DFT results

[HSE] 3C-carborundum, Au_Si, 3C polytype, charge 0, spin 3/2, about Td symmetry, nucleus: Si with 4 C at 1.89 Å, 4.36 Å from the atom with the most spin, mean of 6 alike: Voronoi spin population of the atom = 0.001 electrons
[r2SCAN on HSE06 geometries] monoclinic hafnium(IV) oxide, Y_Hf-Sn_Hf pair, charge +1, spin 1, about C1 symmetry, nucleus: Hf with 7 O at 2.01 to 2.34 Å, 3.8 Å from the atom with the most spin: Voronoi spin population of the atom = -0.015 electrons